Simulation summary

## amorphous SiO2 surface with an OH density of 4.1 nm⁻², reaction O-H* + WCl5 → O-WCl4* + HCl at a full inhibitor layer of bis(dimethylamino)dimethylsilane (bound by SiMe2(NMe2)2 + H* → SiC4H12N* + C2H7N; 2.1 per nm²), less one molecule per cell,, lateral cell area 1.45 nm², under 10 Pa of gas
transition-state theory on optB88-vdW//r2SCAN+rVV10 results
remark: not checked against measurements; one patch of a glass that a learned potential made; the reference layer relaxed to a lower form; the slab has a lower form; with estimated vibrations
log10 of the net turnover frequency in s⁻¹ at 250 °C, neglecting competing reactions: 0.1
log10 of the net turnover frequency in s⁻¹ at 400 °C, neglecting competing reactions: -0.1
log10 of the net turnover frequency in s⁻¹ at 550 °C, neglecting competing reactions: -0.1

## AlN (P63mc), As on N's site at the prismatic stacking fault on (11-20), with a shift of 1/2[1-101], charge 0
PBEsol on r2SCAN geometries results
remark: not checked against measurements
E_seg at the site nearest the fault plane, negative for binding: -0.811 eV